First-principles data

| Compound | Symmetry | Method | Result |
|---|---|---|---|
| AuFe3Pd6 | P21/m, monoclinic | r2SCAN meta-GGA | maximum ρλ over the transport axes 20.1 ×10⁻¹⁶ Ω m²; spin polarisation of the current 80 % |
| Ag3Ga3In | P63/mmc, hexagonal | r2SCAN meta-GGA | maximum ρλ over the transport axes 13.2 ×10⁻¹⁶ Ω m² |
| AgAuPt2 | R-3m, rhombohedral | r2SCAN meta-GGA | maximum ρλ over the transport axes 14.8 ×10⁻¹⁶ Ω m² |
| GeSc6Zn5 | Cmmm, orthorhombic | r2SCAN meta-GGA | maximum ρλ over the transport axes 22.5 ×10⁻¹⁶ Ω m² |
| HfZr2NiCu2In3 | Amm2 | r2SCAN meta-GGA | maximum ρλ over the transport axes 50.0 ×10⁻¹⁶ Ω m² |
| Sr2Zn7 | R-3m, rhombohedral | r2SCAN meta-GGA | maximum ρλ over the transport axes 30.1 ×10⁻¹⁶ Ω m² |
| AsHfPd | P-62m, hexagonal | r2SCAN meta-GGA | maximum ρλ over the transport axes 24.5 ×10⁻¹⁶ Ω m² |
| C2Hf2Ta | C2/c, monoclinic | r2SCAN meta-GGA | maximum ρλ over the transport axes 23.8 ×10⁻¹⁶ Ω m² |